Calculated properties

Calculations on F atom loss from gaseous CrO₂F to form CrO₂ with r2SCAN-D4//ωB97X-D3(BJ) (remark: not checked against measurements; the double hybrid and the other functionals disagree) yield a bond dissociation energy at 0 K of 5.38 eV.
With r2SCAN-D4//ωB97X-D3(BJ), we obtain for the gas-phase dissociation NHMe → CH3 + NH (parent molecule: methylaminyl radical) (remark: not checked against measurements) a bond dissociation energy at 0 K of 3.22 eV.
With CCSD(T)//ωB97X-D3(BJ), we obtain for Br atom loss from gaseous SbClBr to form SbCl (remark: not checked against measurements) a bond dissociation energy at 0 K of 2.60 eV.
With PBE0-D3(BJ)//ωB97X-D3(BJ), we obtain for the gas-phase dissociation MoO2Cl2(py) → MoO2Cl(py) + Cl (py: pyridine) (remark: not checked against measurements) a bond dissociation energy at 0 K of 3.25 eV.
Calculations on the gas-phase dissociation TiMe3 → TiMe2 + CH3 with CCSD(T)//ωB97X-D3(BJ) (remark: not checked against measurements) yield a bond dissociation energy at 0 K of 2.87 eV.
Calculations on the gas-phase dissociation MoF2Cl → MoF2 + Cl with ωB97M-V//ωB97X-D3(BJ) (remark: not checked against measurements) yield a bond dissociation energy at 0 K of 4.17 eV.
Calculations on H atom loss from gaseous WH₃ to form WH₂ with CCSD(T)//ωB97X-D3(BJ) (remark: not checked against measurements) yield a bond dissociation energy at 0 K of 2.87 eV.
Calculations on H atom loss from gaseous SiHF₂ to form SiF₂ with B2GP-PLYP-D3(BJ)//ωB97X-D3(BJ) (remark: not checked against measurements) yield a bond dissociation energy at 0 K of 1.75 eV.
Calculations on the gas-phase dissociation RhCp(CO)(CNMe) → RhCp(CNMe) + CO (CNMe: methyl isocyanide) with B2GP-PLYP-D3(BJ)//ωB97X-D3(BJ) (remark: not checked against measurements; a ground state's spin is unsure) yield a bond dissociation energy at 0 K of 2.83 eV.
Calculations on the gas-phase dissociation WO2 → WO + O with PBE0-D3(BJ)//ωB97X-D3(BJ) (remark: not checked against measurements; a ground state's spin is unsure) yield a bond dissociation energy at 0 K of 6.75 eV.
With ωB97M-V//ωB97X-D3(BJ), we obtain for the gas-phase dissociation SiHF3 → SiF3 + H (remark: not checked against measurements) a bond dissociation energy at 0 K of 4.28 eV.
With PBE0-D3(BJ)//ωB97X-D3(BJ), we obtain for the gas-phase dissociation ZnEt(nPr) → ZnEt + nPr (remark: not checked against measurements) a bond dissociation energy at 0 K of 2.71 eV.
With r2SCAN-D4//ωB97X-D3(BJ), we obtain for the gas-phase dissociation CF3CH=CF2 → CF2=CH + CF3 (parent molecule: 1,1,3,3,3-pentafluoropropene) (remark: not checked against measurements) a bond dissociation energy at 0 K of 4.43 eV.
Calculations on O atom loss from gaseous ScOBr to form ScBr with r2SCAN-D4//ωB97X-D3(BJ) (remark: not checked against measurements; a ground state's spin is unsure) yield a bond dissociation energy at 0 K of 7.24 eV.
Calculations on the gas-phase dissociation ZnCl(dmae) → Zn(dmae) + Cl (dmae: 2-dimethylaminoethoxo) with ωB97M-V//ωB97X-D3(BJ) (remark: not checked against measurements) yield a bond dissociation energy at 0 K of 4.74 eV.
With B2GP-PLYP-D3(BJ)//ωB97X-D3(BJ), we obtain for the gas-phase dissociation PMe3 → PMe2 + CH3 (remark: not checked against measurements) a bond dissociation energy at 0 K of 3.01 eV.
Calculations on the gas-phase dissociation C2H5 → CH3CH + H (parent molecule: ethyl radical) with B2GP-PLYP-D3(BJ)//ωB97X-D3(BJ) (remark: not checked against measurements; a ground state's spin is unsure) yield a bond dissociation energy at 0 K of 4.53 eV.
With ωB97M-V//ωB97X-D3(BJ), we obtain for the gas-phase dissociation AlCl2(NEtMe) → AlCl(NEtMe) + Cl (remark: not checked against measurements) a bond dissociation energy at 0 K of 5.20 eV.
Calculations on Br atom loss from gaseous TeBr₂ to form TeBr with CCSD(T)//ωB97X-D3(BJ) (remark: not checked against measurements) yield a bond dissociation energy at 0 K of 1.99 eV.
With B2GP-PLYP-D3(BJ)//ωB97X-D3(BJ), we obtain for the gas-phase dissociation BMeCl → BCl + CH3 (remark: not checked against measurements) a bond dissociation energy at 0 K of 2.82 eV.
With r2SCAN-D4//ωB97X-D3(BJ), we obtain for the gas-phase dissociation TiCp(OMe)2 → Ti(OMe)2 + Cp (remark: not checked against measurements) a bond dissociation energy at 0 K of 4.00 eV.
Calculations on Cl atom loss from gaseous VCl₃(SH) to form VCl₂(SH) with PBE0-D3(BJ)//ωB97X-D3(BJ) (remark: not checked against measurements) yield a bond dissociation energy at 0 K of 3.16 eV.
Calculations on the symmetric cleavage of gas-phase C₂Cl₄ to give CCl₂ + CCl₂ (parent molecule: tetrachloroethylene) with PBE0-D3(BJ)//ωB97X-D3(BJ) (remark: not checked against measurements) yield a bond dissociation energy at 0 K of 5.11 eV.
Calculations on the gas-phase dissociation NbMe → Nb + CH3 with ωB97M-V//ωB97X-D3(BJ) (remark: not checked against measurements) yield a bond dissociation energy at 0 K of 2.52 eV.
Calculations on O atom loss from gaseous CF₃CO to form CF₃C (parent molecule: trifluoroacetyl radical) with ωB97M-V//ωB97X-D3(BJ) (remark: not checked against measurements) yield a bond dissociation energy at 0 K of 8.06 eV.
With PBE0-D3(BJ)//ωB97X-D3(BJ), we obtain for the gas-phase dissociation MoO2(acac) → MoO2 + acac (acac: acetylacetonato) (remark: not checked against measurements) a bond dissociation energy at 0 K of 5.17 eV.
With B2GP-PLYP-D3(BJ)//ωB97X-D3(BJ), we obtain for the gas-phase dissociation HfF2 → HfF + F (remark: not checked against measurements; the spin-orbit correction may lower a closed shell slightly too much) a bond dissociation energy at 0 K of 6.75 eV.
Calculations on the gas-phase dissociation MoOCl(NEtMe) → MoO(NEtMe) + Cl with B2GP-PLYP-D3(BJ)//ωB97X-D3(BJ) (remark: not checked against measurements; a ground state's spin is unsure) yield a bond dissociation energy at 0 K of 4.49 eV.
With ωB97M-V//ωB97X-D3(BJ), we obtain for F atom loss from gaseous CrOF₃ to form CrOF₂ (remark: not checked against measurements) a bond dissociation energy at 0 K of 3.40 eV.
With PBE0-D3(BJ)//ωB97X-D3(BJ), we obtain for the splitting of HfBr(g) into atomic hafnium and atomic bromine (remark: not checked against measurements; includes a large, rough spin-orbit shift; an atom's spin-orbit lowering may be too small) a bond dissociation energy at 0 K of 4.34 eV.
With ωB97M-V//ωB97X-D3(BJ), we obtain for the gas-phase dissociation SiCl2(CO) → SiCl(CO) + Cl (remark: not checked against measurements) a bond dissociation energy at 0 K of 3.93 eV.
Calculations on SnH₃(SH) → SnH₃ + SH (gas phase) with B2GP-PLYP-D3(BJ)//ωB97X-D3(BJ) (remark: not checked against measurements) yield a bond dissociation energy at 0 K of 3.09 eV.